DFT results

compound, symmetry, system, theory, result
orthorhombic CoF8Mg3, Cmmm, "biaxial ε_∥ = -1%, (100) plane", DFT (PBEsol), maximum first-shell bond length around fluorine 2.026 angstrom; strain along the (100) plane normal 0.434 %
monoclinic F8MnNi3, P2/m, "biaxial ε_∥ = -2.4%, (001) plane", DFT (PBEsol), maximum first-shell bond length around fluorine 2.060 angstrom; strain along the (001) plane normal 3.397 %
alpha-AuF6O2, -, "biaxial ε_∥ = +3%, (001) plane", r2SCAN+D3(BJ), maximum first-shell bond length around fluorine 1.920 angstrom; strain along the (001) plane normal -2.986 %
cotunnite F2Sr, -, -, DFT (PBE), maximum first-shell bond length around fluorine 2.621 angstrom